Simulation summary

MACE-MPA-0 (machine-learned potential) run on In2AlGaP3As (space group Pmm2, no. 25) finished: mixing energy relative to In2Al2P3As and In2Ga2P3As in the Pmm2 structure = 5.355 meV/atom